{"compound": "Cu2Mg3Sr2", "space_group": "#12", "method": "r2SCAN meta-GGA", "mean net atomic charge of Sr from Bader analysis [e]": 1.21, "mean net atomic charge of Mg from Bader analysis [e]": 0.86, "mean net atomic charge of Cu from Bader analysis [e]": -2.50}
{"compound": "NaFe2Cl8", "space_group": "C2/m", "method": "HSE06 hybrid DFT", "computed band-gap energy [eV]": 1.67}